Simulation summary

ZrTi7N8 (Cmmm), S substituting for N (site 1 of 3), 1 in 16 by HSE06 hybrid DFT → density of states within about 0.4 eV of the Fermi level 0.326 states/eV per atom
HfNi4Al3 (R-3m), point defect Ga_Al (8-fold site), 1 out of 12 by HSE12s → density of states within about 0.4 eV of the Fermi level 0.384 states/eV per atom